At the r2SCAN meta-GGA level, Ba2TiO3(TeO3) (R3) shows a mean net atomic charge of Ba from Bader analysis of 1.61 e, a mean net atomic charge of Ti from Bader analysis of 2.23 e, a mean net atomic charge of Te from Bader analysis of 2.35 e and a mean net atomic charge of O from Bader analysis of -1.30 e.
According to r²SCAN+rVV10, Cs2NiAs2 (Cmcm, #63) has a mean net atomic charge of Cs from Bader analysis of 0.71 e, a mean net atomic charge of Ni from Bader analysis of 0.01 e and a mean net atomic charge of As from Bader analysis of -0.71 e.
According to r2SCAN meta-GGA, SrAu4 (I4/mmm, #139) has a mean net atomic charge of Sr from Bader analysis of 1.48 e and a mean net atomic charge of Au from Bader analysis of -0.37 e.
According to r²SCAN+U, RbU(BO3)2 (R-3, #148) has a mean net atomic charge of Rb from Bader analysis of 0.90 e, a mean net atomic charge of U from Bader analysis of 2.98 e, a mean net atomic charge of B from Bader analysis of 2.42 e and a mean net atomic charge of O from Bader analysis of -1.45 e.
According to r2SCAN meta-GGA, Sc2Cr4Co3C3 (C2/c, #15) has a mean net atomic charge of Sc from Bader analysis of 1.63 e, a mean net atomic charge of Cr from Bader analysis of 0.90 e, a mean net atomic charge of Co from Bader analysis of -0.70 e and a mean net atomic charge of C from Bader analysis of -1.59 e.
At the r2SCAN meta-GGA level, FrBiO3 (R-3) shows a mean net atomic charge of Fr from Bader analysis of 0.89 e, a mean net atomic charge of Bi from Bader analysis of 2.53 e and a mean net atomic charge of O from Bader analysis of -1.14 e.
According to r2SCAN meta-GGA, Ni3PdPt12 (P4/mmm, #123) has a mean net atomic charge of Ni from Bader analysis of 0.56 e, a mean net atomic charge of Pd from Bader analysis of 0.17 e and a mean net atomic charge of Pt from Bader analysis of -0.16 e.
According to r²SCAN+rVV10, TlAgHfSe3 (P21/m, #11) has a mean net atomic charge of Tl from Bader analysis of 0.60 e, a mean net atomic charge of Ag from Bader analysis of 0.18 e, a mean net atomic charge of Hf from Bader analysis of 2.08 e and a mean net atomic charge of Se from Bader analysis of -0.95 e.
According to r²SCAN+rVV10, C46H26Cl6 (P-1, #2) has a mean net atomic charge of C from Bader analysis of -0.01 e, a mean net atomic charge of H from Bader analysis of 0.06 e and a mean net atomic charge of Cl from Bader analysis of -0.19 e.
According to r2SCAN meta-GGA, GaPO3S (P1, #1) has a mean net atomic charge of Ga from Bader analysis of 1.86 e, a mean net atomic charge of P from Bader analysis of 3.46 e, a mean net atomic charge of O from Bader analysis of -1.49 e and a mean net atomic charge of S from Bader analysis of -0.85 e.
At the r2SCAN meta-GGA level, ZrSbSe (Immm, #71) shows a mean net atomic charge of Zr from Bader analysis of 1.75 e, a mean net atomic charge of Sb from Bader analysis of -0.68 e and a mean net atomic charge of Se from Bader analysis of -1.07 e.
According to r2SCAN meta-GGA, Y2AsO (Pmmn, #59) has a mean net atomic charge of Y from Bader analysis of 1.80 e, a mean net atomic charge of As from Bader analysis of -2.12 e and a mean net atomic charge of O from Bader analysis of -1.47 e.